Calculated properties

| Crystal | Case | Functional | Remark | Bader charge of Cl (ground state) [e] | Bader charge of Cl (with the core hole, counting its charge) [e] | Adsorbate's gain of Bader electrons with the core hole (which overstates the charge transfer) | Range of the initial-state Cl 2p3/2 shifts over the like atoms (highest less lowest) [eV] |
|---|---|---|---|---|---|---|---|
| α-cristobalite SiO2(101) slab with single (Q3) silanols at a coverage of 4.9 nm⁻² | Cl atom (in Cl2HMoO2; bonded to Mo; accepting an H bond from O; one of 2 alike) of the adsorbed product of the step O-MoOCl3* + H2O → O-MoOCl2(OH)* + HCl (earlier: MoOCl4 binds at O-H and loses Cl as HCl), surface coverage 0.61 nm⁻² | r2SCAN on r2SCAN+rVV10 geometries | the product may have lower forms | -0.54 | 0.09 | 0.21 | 0.29 |